Simulation summary

Compound, Space group, Case, Theory, max. atomic spin moment m_s [μ_B]
VBr3, -, "sheet, +1% biaxial strain in its plane", GGA-PBEsol, 1.841
Ta3Co2NiB, Fd-3m, -, GGA-PBE, 0.000